Calculated properties

1. A15 Ta3Sn, Ni replacing Ta, sublattice concentration 1/24: r²SCAN+rVV10 mean density of states in a window of roughly ±0.4 eV centred on EF 0.774 states/eV per atom
2. VCr2Mn3 (space group P4/mmm), Mo replacing Cr, sublattice concentration 1/8: GGA-PBEsol mean density of states in a window of roughly ±0.4 eV centred on EF 1.299 states/eV per atom
3. indium monotelluride (space group Fm-3m), Lu replacing In, sublattice concentration 1/16: r²SCAN mean density of states in a window of roughly ±0.4 eV centred on EF 0.421 states/eV per atom
4. Nb2Pt9Al (space group P4/mmm), neutral missing Pt atom (site 3 of 4), 24-atom host supercell: v2-sregTM (remark: doubtful: the average over energy may be far from the value at the Fermi level itself, and can even change the other way) mean density of states in a window of roughly ±0.4 eV centred on EF 0.677 states/eV per atom
5. titanium arsenide(001) slab (space group P213), film thickness 7.5 Å: r²SCAN+SOC mean density of states in a window of roughly ±0.4 eV centred on EF 0.850 states/eV per atom
6. ScGeSe (space group P4/nmm), Y replacing Sc, 25% Y substitution: r²SCAN mean density of states in a window of roughly ±0.4 eV centred on EF 0.364 states/eV per atom
7. PtPd3 (space group I4/mmm), neutral H interstitial, 32-atom cell: HSEsol mean density of states in a window of roughly ±0.4 eV centred on EF 1.202 states/eV per atom
8. Ti2Ni2Cu2InAl (space group P-4m2), neutral Ti vacancy (14-fold site), 32-atom cell: GGA-PBEsol mean density of states in a window of roughly ±0.4 eV centred on EF 0.562 states/eV per atom
9. Ta3W4 (space group I4/mmm): GGA-PBEsol mean density of states in a window of roughly ±0.4 eV centred on EF 0.589 states/eV per atom
10. Hf2Mo3Si4 (space group P21/c): HSE mean density of states in a window of roughly ±0.4 eV centred on EF 0.437 states/eV per atom
11. AgCu4Sn (space group F-43m), Pb substituting for Sn, 1 in 4: WC mean density of states in a window of roughly ±0.4 eV centred on EF 0.368 states/eV per atom
12. RhPtAl2 (space group P4/mmm): sX-LDA mean density of states in a window of roughly ±0.4 eV centred on EF 0.249 states/eV per atom
13. Hf2Ru6C (space group Fm-3m), N replacing C, sublattice concentration 1/4: DFT-LDA mean density of states in a window of roughly ±0.4 eV centred on EF 1.006 states/eV per atom
14. Sr2NiRu3Ge4 (space group C222): HSE mean density of states in a window of roughly ±0.4 eV centred on EF 0.362 states/eV per atom
15. Ta5Nb2MoC8 (space group C2/m), Ti replacing Ta (site 1 of 4), sublattice concentration 1/10: HISS mean density of states in a window of roughly ±0.4 eV centred on EF 0.258 states/eV per atom
16. Au8Sn (space group I4/mmm), Bi replacing Sn, sublattice concentration 1/8: r²SCAN mean density of states in a window of roughly ±0.4 eV centred on EF 0.302 states/eV per atom
17. Pt2BiSe3 (space group R-3m), In replacing Bi, sublattice concentration 1/4: rev-vdW-DF2 mean density of states in a window of roughly ±0.4 eV centred on EF 0.386 states/eV per atom
18. W3Ru (space group Pm-3n), vanadium replacing W, sublattice concentration 1/24: DFT-LDA mean density of states in a window of roughly ±0.4 eV centred on EF 0.964 states/eV per atom
19. L21 ScCu2Al: WC mean density of states in a window of roughly ±0.4 eV centred on EF 0.398 states/eV per atom
20. LaNi3Zn2 (space group Cmcm): r²SCAN mean density of states in a window of roughly ±0.4 eV centred on EF 0.702 states/eV per atom
21. Pd12Al3Cd (space group Im-3m): LAK mean density of states in a window of roughly ±0.4 eV centred on EF 0.708 states/eV per atom
22. Ta11MoIr12 (space group Cm): r²SCAN+SOC mean density of states in a window of roughly ±0.4 eV centred on EF 0.717 states/eV per atom
23. RuIn2BiO8 (space group Cmmm), neutral missing In atom, 24-atom host supercell: GGA-PBEsol mean density of states in a window of roughly ±0.4 eV centred on EF 0.304 states/eV per atom, M_tot per cell 0.000 μ_B, highest spin moment of any atom 0.000 μ_B
24. hafnium tritelluride (space group P21/m): r²SCAN+D3(BJ) mean density of states in a window of roughly ±0.4 eV centred on EF 0.298 states/eV per atom